{"compound": "(11-20)-oriented CSi surface", "space_group": "P-6m2, hexagonal", "system": "thickness t = 10.8 Å", "method": "HSE03", "calculated band gap [eV]": 1.10, "experiment": "bulk CSi (3C): band gap = 2.3 eV (indirect; same value listed for 0 K and room temperature)"}
{"compound": "Al3CdGaMgO8", "space_group": "R3m, rhombohedral", "method": "HSE06@PBE", "calculated band gap [eV]": 4.81}
{"compound": "(010)-oriented Al3BP4 surface", "space_group": "Cm, monoclinic", "system": "thickness t = 5.6 Å", "method": "PBE0@PBE", "calculated band gap [eV]": 2.14}
{"compound": "CsI", "space_group": "Fm-3m", "system": "(001) surface, 11.7 Å film", "method": "HSE06+D3(BJ)", "calculated band gap [eV]": 4.82, "experiment": "bulk CsI (phase not stated): band gap = 6.2 eV (Tl-activated, approximate)"}